With optB88-vdW//rev-vdW-DF2, we obtain for cleavage of AlCl₃* into AlCl₂* + Cl* on a RuAl(100) slab terminated by Al and pre-covered by 1.9 PF₃ per nm² (1.07 nm² surface supercell) (remark: the same calculation in rev-vdW-DF2 missed its lab check on clean surfaces' barriers; the clean surface's value is doubtful) a ΔETS relative to the clean surface (gas-phase reference for both) of -0.04 eV. With optB88-vdW//rev-vdW-DF2, we obtain for the reaction Ru(CH2CHCH2)2(cod)* → Ru(CH2CHCH2)(CH2CCH2)(cod)* + H* on Ru(0001) precovered with 7.5 NH per nm² (1.59 nm² cell, cod: 1,5-cyclooctadiene) (remark: the same calculation in rev-vdW-DF2 missed its lab check on clean surfaces' barriers; the layer has a lower arrangement that the search missed; it binds differently on the clean surface) a ΔETS relative to the clean surface (gas-phase reference for both) of 0.80 eV. With RPBE//rev-vdW-DF2, we obtain for the reaction Rh(C2H4)2(Cp)* → Rh(C2H4)(Cp)* + C2H4* on Rh(111) precovered with 12.7 H per nm² (1.57 nm² surface supercell) (remark: only an estimate, as no saddle converged) a ΔETS relative to the clean surface (gas-phase reference for both) of -0.20 eV. Calculations on the reaction MoCp(CO)2(NO)* → Mo(CO)2(NO)* + (Cp)* on Mo(321) precovered with 6.6 CO per nm² (1.67 nm² surface supercell) with r2SCAN+rVV10//rev-vdW-DF2 (remark: the same calculation in rev-vdW-DF2 missed its lab check on clean surfaces' barriers; the layer rearranges into a higher form than its reference, and a lower one may exist; only an estimate, as no saddle converged; the clean surface's value is doubtful) yield a ΔETS relative to the clean surface (gas-phase reference for both) of 3.96 eV. Calculations on Ni(CO)₄* → Ni(CO)₃* + CO* over NiAl(110) terminated by Al and Ni, CH₃ precoverage 5.3 nm⁻² (0.94 nm² surface supercell) with RPBE//rev-vdW-DF2 (remark: the clean surface was searched harder than the layer; the clean surface's value is doubtful) yield a ΔETS relative to the clean surface (gas-phase reference for both) of 0.90 eV. With r2SCAN+rVV10//rev-vdW-DF2, we obtain for the reaction Ir(MeCp)(chd)* → Ir(MeCp)* + chd* on Ir(211) precovered with 1.6 (MeCp) per nm² (1.82 nm² cell, chd: 1,3-cyclohexadiene) (remark: the same calculation in rev-vdW-DF2 missed its lab check on clean surfaces' barriers; the clean surface's value is doubtful) a ΔETS relative to the clean surface (gas-phase reference for both) of 2.58 eV. Calculations on the reaction TiCpCl3* → TiCl3* + (Cp)* on Al-terminated Al3Ti(110) precovered with 2.9 CH3CH(CH2)CH3 per nm² (1.4 nm² surface supercell) with r2SCAN+rVV10//rev-vdW-DF2 (remark: the same calculation in rev-vdW-DF2 missed its lab check on clean surfaces' barriers; the barrier may be too high, as the path starts above the reactants' lowest state; the layer rearranges into a higher form than its reference, and a lower one may exist; the search may have missed a lower arrangement of the layer; the clean surface's value is doubtful) yield a ΔETS relative to the clean surface (gas-phase reference for both) of 1.15 eV. Calculations on the reaction Cu(hfac)(vtms)* → Cu(hfac)* + vtms* on Al-terminated θ-CuAl2(001) precovered with 1.6 hfac per nm² (1.83 nm² cell, hfac: hexafluoroacetylacetonate, vtms: vinyltrimethylsilane, SiC5H12) with RPBE//rev-vdW-DF2 (remark: the surface itself rearranges; the layer rearranges into a higher form than its reference, and a lower one may exist; it binds differently on the clean surface; the clean surface's value is doubtful; further bonds break past the saddle) yield a ΔETS relative to the clean surface (gas-phase reference for both) of 1.43 eV. Calculations on the reaction Co(acac)3* → Co(CH3C(O)CHC(CH2)O)(acac)2* + H* on Co/Si-terminated CoSi(100) precovered with 3.8 I per nm² (1.56 nm² cell, acac: acetylacetonate) with RPBE//rev-vdW-DF2 (remark: the search may have missed a lower arrangement of the layer) yield a ΔETS relative to the clean surface (gas-phase reference for both) of 1.95 eV.